First-principles data

| compound | symmetry | functional | result |
|---|---|---|---|
| AlCu6O8Cl | R-3m, #166 | r²SCAN | bulk resistivity times mean free path along the axis where the product is largest 206 ×10⁻¹⁶ Ω m²; spin polarisation of the current 79 % |
| Sr4Mn3O8Cl2 | I4/mmm | r2SCAN+U | AFM ordering temperature (TN) 38 K; mean-field transition temperature TMF 275 K; Weiss temperature 131 K; bandwidth of spin-wave excitations 87 meV; spin-wave velocity vsw (maximum) 2.5 km s⁻¹ |